Crystal	Space group	System	Theory	Lattice contribution to the thermal conductivity along a within one grain of size 100 nm [W m⁻¹ K⁻¹]	b-axis lattice thermal conductivity of a single 100 nm grain [W m⁻¹ K⁻¹]	κL along c in a single 100 nm grain [W m⁻¹ K⁻¹]
Ca3NiMnO6	R-3c	at 300 K	r2SCAN+U	3.1	3.1	4.9
tetragonal Cs2SeBr4Cl2	I4/mmm, No. 139	at 300 K	r2SCAN+rVV10	0.53	0.53	0.73